{"formula": "N2H4* dissociation to 2 NH2* on the Mo(321) surface covered with 9.0 CO per nm²", "case": "slab cell with a surface area of 1.11 nm²", "xc": "harmonic transition-state theory on optB88-vdW//rev-vdW-DF2", "remark": "the same calculation in rev-vdW-DF2 missed its lab check on clean surfaces' barriers; the layer has a lower arrangement that the search missed; counts from the reactant's rearranged layer; the search may have missed a lower arrangement of the layer; any barrier to entering the layer is left out", "log10 of the unblocked reaction probability per gas-surface encounter at 300 °C (no blocking by the layer)": 0.0}
{"formula": "the reaction Rh(acac)(CO)2* → Rh(acac)(CO)* + CO* on Rh(211) precovered with 7.9 O per nm²", "case": "1.78 nm² cell, acac: acetylacetonate", "xc": "harmonic transition-state theory on RPBE//rev-vdW-DF2", "remark": "may be too fast, as any rise to the separated fragments isn't counted", "log10 of the unblocked reaction probability per gas-surface encounter at 300 °C (no blocking by the layer)": -28.3}
{"formula": "the reaction SiI3N(CH3)2* → N(CH3)2* + SiI3* on Si-terminated HfSi(210) (axes b < c < a)", "xc": "harmonic transition-state theory on r2SCAN+rVV10//rev-vdW-DF2", "remark": "the same calculation in rev-vdW-DF2 missed its lab check on barriers; it probably has a faster way to split; only an estimate, as no saddle converged", "log10 of the reaction probability per incident gas molecule at 300 °C": 0.0}
{"formula": "CH3CH(CH3)OH* dissociation to CH3C(CH3)OH* + H* on PF3/Ir(111) with 2.9 PF3 species/nm²", "case": "slab cell with a surface area of 1.03 nm²", "xc": "harmonic transition-state theory on RPBE//rev-vdW-DF2", "remark": "any barrier to entering the layer is left out; may be too fast, as any rise to the separated fragments isn't counted", "log10 of the unblocked reaction probability per gas-surface encounter at 300 °C (no blocking by the layer)": -11.2}
{"formula": "the reaction Ti(N(CH3)2)2Cl2* → Ti(CH3NCH2)(N(CH3)2)Cl2* + H* on Al-terminated γ-TiAl(110) precovered with 7.3 Cl per nm²", "case": "1.37 nm² cell", "xc": "harmonic transition-state theory on optB88-vdW//rev-vdW-DF2", "remark": "the same calculation in rev-vdW-DF2 missed its lab check on clean surfaces' barriers; the layer has a lower arrangement that the search missed; the barrier may be too high, as the path starts above the reactants' lowest state; the surface itself rearranges; counts from the reactant's rearranged layer; the top may be too high, as its layer is in a higher form than the reactant's; the search may have missed a lower arrangement of the layer; may include a further rebuilding of the surface; the layer is metastable; the barrier may be too low, as DFT didn't follow the whole path; any barrier to entering the layer is left out; may be too fast, as any rise to the separated fragments isn't counted", "log10 of the unblocked reaction probability per gas-surface encounter at 300 °C (no blocking by the layer)": -7.9}
{"formula": "elementary step RuCl4(ads) → RuCl3(ads) + Cl(ads) on CsCl-structured RuSi(110) terminated by both Ru and Si, at Ru precoverage of 16.5 nm⁻²", "case": "slab cell with a surface area of 0.97 nm²", "xc": "harmonic transition-state theory on optB88-vdW//rev-vdW-DF2", "remark": "the same calculation in rev-vdW-DF2 missed its lab check on clean surfaces' barriers; the program warned about an electronic state; may be too fast, as any rise to the separated fragments isn't counted", "log10 of the reaction probability per incident gas molecule at 300 °C": 0.0}
{"formula": "surface reaction MoO2Br2_ad → MoOBr2_ad + O_ad on Si-terminated Mo3Si(110) in the presence of 7.4 coadsorbed Br per nm²", "case": "slab cell with a surface area of 1.35 nm²", "xc": "harmonic transition-state theory on r2SCAN+rVV10//rev-vdW-DF2", "remark": "the same calculation in rev-vdW-DF2 missed its lab check on clean surfaces' barriers; the layer rearranges into a higher form than its reference, and a lower one may exist; any barrier to entering the layer is left out; no saddle, and the path may rise further; may be too fast, as any rise to the separated fragments isn't counted", "log10 of the unblocked reaction probability per gas-surface encounter at 300 °C (no blocking by the layer)": -7.1}
{"formula": "reaction Ru(CH2CHCH2)2(cod)* → Ru(cyclo[CCH2CH2CHCHCH2CH2CH])(CH2CHCH2)2* + H* on Ru(0001) precovered with 7.5 O per nm²", "case": "1.59 nm² cell, cod: 1,5-cyclooctadiene", "xc": "harmonic transition-state theory on rev-vdW-DF2", "remark": "this method missed its lab check on clean surfaces' barriers; the barrier may be too high, as the path starts above the reactants' lowest state; any barrier to entering the layer is left out; may be too fast, as any rise to the separated fragments isn't counted", "log10 of the unblocked reaction probability per gas-surface encounter at 300 °C (no blocking by the layer)": -2.5}
{"formula": "Al(CH3)2Cl* ⟶ Al(CH3)Cl* + CH3* on Al/Co-terminated CoAl(110) with a prior CH3 areal density of 6.6 per nm²", "case": "slab cell with a surface area of 0.91 nm²", "xc": "harmonic transition-state theory on optB88-vdW//rev-vdW-DF2", "remark": "the same calculation in rev-vdW-DF2 missed its lab check on clean surfaces' barriers; the barrier may be too high, as the path starts above the reactants' lowest state; the saddle has no imaginary mode on a rigid slab; may be too fast, as any rise to the separated fragments isn't counted", "log10 of the unblocked reaction probability per gas-surface encounter at 300 °C (no blocking by the layer)": -11.3}
{"formula": "the reaction Si2Cl6* → SiCl2SiCl3* + Cl* on Ni/Si-terminated NiSi(111) precovered with 1.9 (Cp) per nm²", "case": "1.54 nm² cell", "xc": "harmonic transition-state theory on RPBE//rev-vdW-DF2", "remark": "may be too fast, as any rise to the separated fragments isn't counted", "log10 of the unblocked reaction probability per gas-surface encounter at 300 °C (no blocking by the layer)": -18.5}
{"formula": "the reaction Sc(MeCp)3* → Sc(cyclo[C(CH2)CHCHCHCH])(MeCp)2* + H* on Al/Sc-terminated Al3Sc(111) precovered with 6.9 H per nm²", "case": "2.03 nm² cell", "xc": "harmonic transition-state theory on optB88-vdW//rev-vdW-DF2", "remark": "the same calculation in rev-vdW-DF2 missed its lab check on clean surfaces' barriers; the barrier may be too high, as the path starts above the reactants' lowest state; the search may have missed a lower arrangement of the layer; any barrier to entering the layer is left out; may be too fast, as any rise to the separated fragments isn't counted", "log10 of the unblocked reaction probability per gas-surface encounter at 300 °C (no blocking by the layer)": -6.1}
{"formula": "the reaction SiH3N(CH3)2* → N(CH3)2* + SiH3* on Si-terminated tetragonal MoSi2(112) precovered with 14.5 F per nm²", "case": "1.24 nm² cell", "xc": "harmonic transition-state theory on rev-vdW-DF2", "remark": "this method missed its lab check on clean surfaces' barriers; the layer has a lower arrangement that the search missed; the barrier may be too high, as the path starts above the reactants' lowest state; the surface itself rearranges; the layer rearranges into a higher form than its reference, and a lower one may exist; may include a further rebuilding of the surface; may be too fast, as any rise to the separated fragments isn't counted", "log10 of the unblocked reaction probability per gas-surface encounter at 300 °C (no blocking by the layer)": -25.4}
{"formula": "reaction Ti(CH3)2Cp2* → Ti(CH3)2(Cp)* + (Cp)* on Si-terminated C54-TiSi2(111) precovered with 5.5 I per nm²", "case": "slab cell with a surface area of 1.82 nm²", "xc": "harmonic transition-state theory on optB88-vdW//rev-vdW-DF2", "remark": "the same calculation in rev-vdW-DF2 missed its lab check on clean surfaces' barriers; DFT didn't follow the whole path; may be too fast, as any rise to the separated fragments isn't counted", "log10 of the unblocked reaction probability per gas-surface encounter at 300 °C (no blocking by the layer)": -10.7}
{"formula": "surface reaction Ni(CH2CHCH2)2_ad → Ni(CH2CHCH2)(CH2CHCH)_ad + H_ad on Si-terminated NiSi2(111) in the presence of 15.6 coadsorbed Ni per nm²", "case": "slab cell with a surface area of 1.15 nm²", "xc": "harmonic transition-state theory on rev-vdW-DF2", "remark": "this method missed its lab check on clean surfaces' barriers; the barrier may be too low, as DFT didn't follow the whole path; may be too fast, as any rise to the separated fragments isn't counted", "log10 of the reaction probability per incident gas molecule at 300 °C": 0.0}
{"formula": "the reaction SiH4* → SiH3* + H* on Si-terminated TaSi2(10-12) precovered with 17.7 Ta per nm²", "case": "1.53 nm² cell", "xc": "harmonic transition-state theory on optB88-vdW//rev-vdW-DF2", "remark": "the same calculation in rev-vdW-DF2 missed its lab check on clean surfaces' barriers; the layer has a lower arrangement that the search missed", "log10 of the reaction probability per incident gas molecule at 300 °C": 0.0}
{"formula": "reaction SiH3CH3* → CH3* + SiH3* on Si-terminated PtSi(011) (axes b < a < c) precovered with 17.7 Pt per nm²", "case": "slab cell with a surface area of 1.58 nm²", "xc": "harmonic transition-state theory on RPBE//rev-vdW-DF2", "remark": "only an estimate, as no saddle converged", "log10 of the reaction probability per incident gas molecule at 300 °C": -14.0}
{"formula": "the reaction SiH2Cl2* → SiHCl2* + H* on Ni-terminated δ-Ni2Si(100) (axes b < a < c) precovered with 5.7 Cl per nm²", "case": "1.05 nm² cell", "xc": "harmonic transition-state theory on optB88-vdW//rev-vdW-DF2", "remark": "the same calculation in rev-vdW-DF2 missed its lab check on clean surfaces' barriers", "log10 of the unblocked reaction probability per gas-surface encounter at 300 °C (no blocking by the layer)": 0.0}
{"formula": "the reaction TiBr4* → TiBr3* + Br* on Al-terminated Al3Ti(110) precovered with 5.7 C2H5 per nm²", "case": "1.4 nm² cell", "xc": "harmonic transition-state theory on RPBE//rev-vdW-DF2", "remark": "the barrier may be too high, as the path starts above the reactants' lowest state; the program warned about an electronic state; the layer rearranges into a higher form than its reference, and a lower one may exist; only an estimate, as no saddle converged; may be too fast, as any rise to the separated fragments isn't counted", "log10 of the unblocked reaction probability per gas-surface encounter at 300 °C (no blocking by the layer)": -22.7}
{"formula": "SiCl4* → SiCl3* + Cl* on Si-terminated IrSi(011) (b < a < c) with 7.6 Si nm⁻² preadsorbed", "case": "slab cell with a surface area of 1.57 nm²", "xc": "harmonic transition-state theory on RPBE//rev-vdW-DF2", "remark": "the saddle is mainly another motion than the bond's breaking; may be too fast, as any rise to the separated fragments isn't counted", "log10 of the reaction probability per incident gas molecule at 300 °C": -12.6}
{"formula": "nitrogen transfer to the surface (HCN* → CH* + N*) on tetragonal WSi2(112) with Si termination and an initial N adatom density of 12.1 nm⁻²", "case": "slab cell with a surface area of 1.24 nm²", "xc": "harmonic transition-state theory on rev-vdW-DF2", "remark": "this method missed its lab check on clean surfaces' barriers; the layer has a lower arrangement that the search missed; the barrier may be too high, as the path starts above the reactants' lowest state; the saddle has no imaginary mode on a rigid slab; the surface itself rearranges; counts from the reactant's rearranged layer; the top may be too high, as its layer is in a higher form than the reactant's; may include a further rebuilding of the surface; a lower path, on which other bonds change too, may exist; the barrier may be too low, as DFT didn't follow the whole path; any barrier to entering the layer is left out", "log10 of the unblocked reaction probability per gas-surface encounter at 300 °C (no blocking by the layer)": -2.3}
{"formula": "reaction Co(tmeda)Cl2* → Co(tmeda)Cl* + Cl* on Co(0001)", "case": "tmeda: tetramethylethylenediamine", "xc": "harmonic transition-state theory on r2SCAN+rVV10//rev-vdW-DF2", "remark": "the same calculation in rev-vdW-DF2 missed its lab check on barriers; the path may not begin at the reactant's pose; it probably has a faster way to split; no saddle was found on the path; further bonds break past the saddle", "log10 of the reaction probability per incident gas molecule at 300 °C": 0.0}
{"formula": "the reaction Co(iPr-dad)2* → Co(CH3CH(CH3)NCHCNCH(CH3)CH3)(iPr-dad)* + H* on Co/Si-terminated CoSi(100) precovered with 5.1 Cl per nm²", "case": "1.56 nm² cell, iPr-dad: 1,4-diisopropyl-1,4-diazabutadiene", "xc": "harmonic transition-state theory on optB88-vdW//rev-vdW-DF2", "remark": "the same calculation in rev-vdW-DF2 missed its lab check on clean surfaces' barriers; the barrier may be far too high, as the path may not begin at the reactant's lowest pose; any barrier to entering the layer is left out; may be too fast, as any rise to the separated fragments isn't counted", "log10 of the unblocked reaction probability per gas-surface encounter at 300 °C (no blocking by the layer)": 0.0}
{"formula": "reaction AlH2(iPr-amd)* → AlH2* + iPr-amd* on Al-terminated θ-CuAl2(001)", "case": "iPr-amd: N,N'-diisopropylacetamidinate", "xc": "harmonic transition-state theory on RPBE//rev-vdW-DF2", "remark": "the barrier may be too low, as DFT didn't follow the whole path; DFT didn't follow the whole path", "log10 of the reaction probability per incident gas molecule at 300 °C": -13.3}